Computed values

ZrPdSi in Pnma (+1.5% biaxial strain in the (001) plane) was studied in PET-MAD-S 1.6 (machine-learned potential), where its strain energy Es equals 6.301 meV per atom and its avg. in-plane stress (+ = tension) equals 4.015 GPa.

rhombohedral KNbO3 in R3m (-3% biaxial strain in the (11-20) plane) was studied in SCAN+rVV10, where its strain energy Es equals 22.16 meV per atom and its avg. in-plane stress (+ = tension) equals -10.07 GPa.

Ni5Al6 in Immm, No. 71 (+2% biaxial strain in the (001) plane, other dimensions held) was studied in EAM (force field), where its strain energy Es equals 10.11 meV per atom and its avg. in-plane stress (+ = tension) equals 6.200 GPa.

Fe2Mo in P63/mmc (+1.5% biaxial strain in the (11-20) plane, other dimensions held) was studied in EAM (force field), where its strain energy Es equals 8.819 meV per atom and its avg. in-plane stress (+ = tension) equals 7.016 GPa.

Within MEAM (force field), L12 TiPt3 in Pm-3m, No. 221 (+1% uniaxial strain along [001]) is found to have a strain energy Es of 0.778 meV per atom and a stress along the uniaxial loading direction (positive for tension) of 1.647 GPa.

Ti5Te4 in I4/m (-2% uniaxial strain along [110]) was studied in DFT-r2SCAN, where its strain energy Es equals 2.804 meV per atom and its stress along the uniaxial loading direction (positive for tension) equals -2.058 GPa.

Within r2SCAN+D3(BJ), C8H10N2O6 in P1, No. 1 (+2.4% uniaxial strain along [100]) is found to have a strain energy Es of 0.271 meV per atom and a stress along the uniaxial loading direction (positive for tension) of 0.410 GPa.

In2Al4P5Sb in P3m1 (+1.5% biaxial strain in the (10-10) plane) was studied in PET-MAD-S 1.6 (machine-learned potential), where its strain energy Es equals 4.497 meV per atom and its avg. in-plane stress (+ = tension) equals 1.986 GPa.

Within PET-MAD-S 1.6 (machine-learned potential), Pb7SnSe8 in Fm-3m, No. 225 (-0.5% biaxial strain in the (001) plane) is found to have a strain energy Es of 0.535 meV per atom and an avg. in-plane stress (+ = tension) of -0.614 GPa.

Within MACE-MPA-0 (machine-learned potential), TiSiC2 in P6_3mc, No. 186 (-1.5% uniaxial strain along [11-20]) is found to have a strain energy Es of 1.532 meV per atom and a stress along the uniaxial loading direction (positive for tension) of -2.839 GPa.

Ba2IrO4 in I4/mmm, No. 139 (-1% biaxial strain in the (001) plane) was studied in PET-OMat-S (machine-learned potential), where its strain energy Es equals 2.486 meV per atom and its avg. in-plane stress (+ = tension) equals -2.596 GPa.

Within PET-OMat-S (machine-learned potential), ZnNbVO6 in Cm (+1% uniaxial strain along [100]) is found to have a strain energy Es of 0.412 meV per atom and a stress along the uniaxial loading direction (positive for tension) of 1.081 GPa.

Within PET-OMat-S (machine-learned potential), face-centered cubic iridium (+3% shear strain between [110] and [001]) is found to have a strain energy Es of 10.24 meV per atom and a σ_shear of 7.572 GPa.

Within SevenNet-l3i5 (machine-learned potential), Gd2CN2O2 in P-3m1 (+1.6% biaxial strain in the (0001) plane, other dimensions held) is found to have a strain energy Es of 5.539 meV per atom and an avg. in-plane stress (+ = tension) of 3.600 GPa.

HfSn3S6Se2 in P3m1, No. 156 (-3% biaxial strain in the (10-10) plane) was studied in rev-vdW-DF2, where its strain energy Es equals 12.17 meV per atom and its avg. in-plane stress (+ = tension) equals -2.790 GPa.

TiZn2Al5 in C2/m (-1% biaxial strain in the (010) plane) was studied in MACE-MPA-0 (machine-learned potential) (remark: doubtful), where its strain energy Es equals 1.373 meV per atom and its avg. in-plane stress (+ = tension) equals -1.470 GPa.

Within SevenNet-0 (machine-learned potential), YScO4 in Cm, No. 8 (-0.5% biaxial strain in the (001) plane) is found to have a strain energy Es of 0.373 meV per atom and an avg. in-plane stress (+ = tension) of -1.008 GPa.

LaRhNiSnSb in P4/nmm, No. 129 (-1% biaxial strain in the (100) plane) was studied in PET-OMat-S (machine-learned potential), where its strain energy Es equals 2.229 meV per atom and its avg. in-plane stress (+ = tension) equals -1.729 GPa.

CsRbNa2Cd2O4 in C2, No. 5 (+1.2% biaxial strain in the (001) plane) was studied in PET-OMat-S (machine-learned potential), where its strain energy Es equals 1.157 meV per atom and its avg. in-plane stress (+ = tension) equals 0.791 GPa.

Within MACE-MPA-0 (machine-learned potential), Zr2MnIr2CuAl2 in Fmm2, No. 42 (+2.25% biaxial strain in the (100) plane, other dimensions held) is found to have a strain energy Es of 15.00 meV per atom and an avg. in-plane stress (+ = tension) of 6.447 GPa.

Within PET-OMat-S (machine-learned potential), MnIrCoAl in P4/nmm, No. 129 (+2.4% uniaxial strain along [001], other dimensions held) is found to have a strain energy Es of 5.659 meV per atom and a stress along the uniaxial loading direction (positive for tension) of 5.624 GPa.

D88 Mn5Ge3 (-2.4% biaxial strain in the (0001) plane) was studied in CHGNet 0.3.0 (machine-learned potential), where its strain energy Es equals 8.642 meV per atom and its avg. in-plane stress (+ = tension) equals -4.078 GPa.

Pt2PdFe9 in P4/mmm, No. 123 (-0.5% uniaxial strain along [001]) was studied in EAM (force field), where its strain energy Es equals 0.004 meV per atom and its stress along the uniaxial loading direction (positive for tension) equals -0.023 GPa.

Within DFT-PBEsol, Cu2HgSiO4 in Pmn2_1, No. 31 (-2.25% uniaxial strain along [010], other dimensions held) is found to have a strain energy Es of 2.928 meV per atom and a stress along the uniaxial loading direction (positive for tension) of -2.788 GPa.

Within SevenNet-0 (machine-learned potential), Ti5VAg8 in Cmmm (+2.4% biaxial strain in the (001) plane) (remark: not the ground state) is found to have a strain energy Es of 8.259 meV per atom and an avg. in-plane stress (+ = tension) of 3.025 GPa.

Within MS0, MgHg3S4 in R3m (+0.8% biaxial strain in the (0001) plane) is found to have a strain energy Es of 0.921 meV per atom and an avg. in-plane stress (+ = tension) of 0.812 GPa.

In4Al2Sb3As3 in P-4m2, No. 115 (+2.4% biaxial strain in the (001) plane, other dimensions held) was studied in PET-OMat-S (machine-learned potential), where its strain energy Es equals 10.95 meV per atom and its avg. in-plane stress (+ = tension) equals 2.250 GPa.

Within GFN1-xTB (tight binding), wurtzite gallium(III) arsenide in P6_3mc, No. 186 (-3% biaxial strain in the (11-20) plane) is found to have a strain energy Es of 15.07 meV per atom and an avg. in-plane stress (+ = tension) of -3.350 GPa.

InGa3Te2Se2 in Cm, No. 8 (-1% uniaxial strain along [010]) was studied in rev-vdW-DF2, where its strain energy Es equals 0.594 meV per atom and its stress along the uniaxial loading direction (positive for tension) equals -0.613 GPa.

Within DFT-PBEsol, In4NP2As in Pm (-2% biaxial strain in the (100) plane) is found to have a strain energy Es of 8.922 meV per atom and an avg. in-plane stress (+ = tension) of -3.076 GPa.

CrCu2ZnN in P4/mmm, No. 123 (-3% biaxial strain in the (001) plane) was studied in DFT-PBEsol, where its strain energy Es equals 20.37 meV per atom and its avg. in-plane stress (+ = tension) equals -10.34 GPa.

Within PET-OMat-S (machine-learned potential), Nb2TiN3 in Immm, No. 71 (+3% biaxial strain in the (100) plane) is found to have a strain energy Es of 26.96 meV per atom and an avg. in-plane stress (+ = tension) of 12.75 GPa.